When cristobalite-type AlPO₄ (space group I4̄) is calculated with HSE06, the calculated Eg^dir is 7.527 eV and the structural energy difference relative to the Cmcm form is -104.9 meV/atom.
We ran PET-OMAD-S+D3(BJ) (machine-learned potential) on ZnCd₃Te₄ (space group R3m) and found that its lowest optical phonon frequency at Γ (imaginary shown as negative) is 22.43 cm-1.
We ran GGA-PBEsol on Zn₂PBr (space group I4̄2d) and found that its lowest optical phonon frequency at Γ (imaginary shown as negative) is 47.29 cm-1, its average high-frequency dielectric constant is 6.715, its long-wavelength refractive index n∞ averaged over polarisation directions is 2.591 and its birefringence Δn (ne − no) is 0.046.
We ran r²SCAN on GeHfO3 (space group R3m) and found that its D_calc is 7.061 g/cm^3, its mean NN distance is 1.977 angstrom, its unit cell dimension a is 5.780 angstrom, its cell length c is 7.294 angstrom and its Ge-site bond length averaged over the 6 nearest neighbours is 2.503 angstrom.
We ran r²SCAN on Ru2PtAl3 (space group Cmmm) (at 1.5 GPa) and found that its lowest optical phonon frequency at Γ (imaginary shown as negative) is 113.7 cm-1.
When LaYGaAl (space group Amm2) is calculated with HSE06, the vt (polycrystal) is 2.687 km s⁻¹ and the elastic Debye temperature θD is 295.3 K.
When Ag₂HgHfSTe₃ (space group Cm) is calculated with GGA-PBEsol, the Voigt–Reuss–Hill shear modulus is 8.55 GPa, the Young's modulus (Voigt–Reuss–Hill average) is 23.58 GPa, the Poisson's ratio (Hill) is 0.379, the polycrystalline longitudinal sound velocity is 2.489 km s⁻¹ and the vt (polycrystal) is 1.100 km s⁻¹.
We ran GGA-PBEsol on CsPbBiCl₆ (space group P312) and found that its average high-frequency dielectric constant is 3.107, its long-wavelength refractive index n∞ averaged over polarisation directions is 1.763 and its birefringence Δn (ne − no) is -0.183.